theta-Al₂O₃, Ga-H pair (Ga_Al–Hᵢ), charge 0, spin 1/2, on the Al site with 4 O at a mean 1.77 Å, about C1 symmetry, nucleus: O with 3 Al at 1.77 to 1.88 Å, 2.22 Å from the atom with the most spin by DD-PBE0 on HSE06 geometries (remark: this charge is never the stable one) -> isotropic ¹⁷O HFCC -39.3 MHz, uniaxial hyperfine constant b of the oxygen-17 nucleus (A∥ = a + 2b) -6.76 MHz, oxygen-17 quadrupole coupling constant (QCC) 2.99 MHz, Voronoi spin population of the atom 0.038 electrons
β-Si₃N₄ (P6₃/m), C-Ge pair (CSi–GeSi), charge -1, spin 1/2, about C1 symmetry, nucleus: Si with 4 N at 1.73 to 1.75 Å, 2.71 Å from the atom with the most spin by PBEsol on HSE06 geometries -> Voronoi spin population of the atom 0.017 electrons
Al(CH₃)₃ adsorbed on aluminum-terminated Al₃Ta(110) after deposition of 17.2 at./nm² of aluminum, slab area 1.4 × 10⁻¹⁴ cm² per cell by rev-vdW-DF2 (remark: this method missed its lab check on clean surfaces) -> ΔE_ads (negative for stable adsorption) -0.71 eV
amorphous SiO₂ with 4.1 OH/nm², band of the bend of CH bonded to two C and Ru (mixed with the C-C stretch of CH bonded to two C and Ru; the 2nd highest in wavenumber of 4 such; 2 modes per cell) at the reacting site before the step O-H* + O-Ru(C5H5)* → (O)2Ru* + CpH (earlier: RuCp2 binds at O-H and loses Cp as CpH), computational cell 1.5 nm² in area by DFT-PBEsol (remark: not checked against measurements; one small patch, and a learned potential made the glass; rough, from few k-points) -> in-plane IR intensity per cell (x + y) 3.9 km/mol
formation of Sc(SiBrF₂)Br₂ from ScBr₃ and SiF₂ via gas-phase insertion by PBE0-D3(BJ) on a saddle from the learned potential OrbMol-v2 (remark: not checked against measurements; DFT didn't confirm this saddle) -> relative electronic energy of the singlet TS for step 2 of 2 (separated reactants taken as zero) -86.9 kJ/mol
a-InGaZnO (In:Ga:Zn = 5:1:3), O atom (bonded to 3 In and 1 Zn; 2.96 Å from the defect) (the higher in shift of 2 such) at an O vacancy with one H 3.8 Å away (charge -1; as H on metal; the missing O was bonded to 1 Ga and 2 Zn; the metals nearest to the vacant site are In at 1.6 Å, In at 1.8 Å, Zn at 1.9 Å, Zn at 3.5 Å and In at 3.6 Å) by DFT-r2SCAN (remark: not checked against measurements; a learned potential made the glass; it may ionize in a larger cell; metals trap two of the electrons, and in HSE06 such forms are almost never as stable as charge +1; without the cell's charged background, about 0.2 eV higher per unit of positive charge; with the core hole its sign may differ) -> O 1s binding energy shift without final-state effects, relative to the O average in the defect-free film 0.17 eV, O 1s BE shift (initial state only, same atom, defective minus pristine) 0.11 eV
bulk fcc Cu without defects, T = 0 K, uniaxial strain along the (553) normal, lateral lattice fixed and shear held at zero, smallest cell, slip excluded by DFT-PBEsol (remark: not checked against measurements) -> σ_ideal (peak normal tensile stress) 24.8 GPa
2H-MoSe₂ (P6₃/mmc), Rh substitutional on Mo (RhMo) by DD-RSH-CAM -> zero-phonon line for hole capture in charge state -1 0.91 eV, reorganisation energy λ for hole capture by a centre of charge -1 0.12 eV, average phonon energy for hole capture in charge state -1 16 meV, Huang–Rhys factor (lower bound) for hole capture in the -1 charge state 7.2, classical activation energy for non-radiative capture of a hole by the defect with charge -1 1.34 eV, Eem (radiative h⁺ capture, initial charge -1) 0.79 eV